Calculated properties

- OsSbTe [P21/c]: r2SCAN+rVV10 E$_{f}$ -0.14 eV atom⁻¹
- triclinic AgTa$_{2}$F$_{12}$ [P$\bar{1}$, no. 2]: PBE E$_{f}$ -2.83 eV atom⁻¹
- YRuSi [Pnma]: r²SCAN E$_{f}$ -0.87 eV atom⁻¹
- triclinic Cs$_{4}$Fe$_{2}$S$_{5}$ [P$\bar{1}$, no. 2]: r2SCAN+rVV10 E$_{f}$ -1.16 eV atom⁻¹
- monoclinic CrVF$_{5}$ [C2/c, no. 15]: PBE+U E$_{f}$ -3.07 eV atom⁻¹
- CdCl2-type NiCl$_{2}$: r2SCAN+rVV10 E$_{f}$ -1.13 eV atom⁻¹; vs lab value: formation enthalpy -305 kJ/mol (trigonal, 298 K)
- La2(CN2)NCl [Cmmm]: r²SCAN E$_{f}$ -1.60 eV atom⁻¹
- rhombohedral Rb$_{2}$Hf(BO$_{3}$)$_{2}$ [R$\bar{3}$m, no. 166]: r²SCAN E$_{f}$ -2.84 eV atom⁻¹
- orthorhombic As$_{4}$Se$_{3}$ [Pnma, no. 62]: r2SCAN+D4 E$_{f}$ -0.07 eV atom⁻¹
- orthorhombic BaCuScS$_{3}$ [Cmcm, no. 63]: HSEsol E$_{f}$ -1.90 eV atom⁻¹
- orthorhombic MgSiO$_{3}$ perovskite: HSE06 E$_{f}$ -2.73 eV atom⁻¹; vs lab value: formation enthalpy -1445.1 kJ/mol, or -2.9955 eV/atom (perovskite, 298.15 K)
- TbB3O6 [R3]: PBE E$_{f}$ -2.66 eV atom⁻¹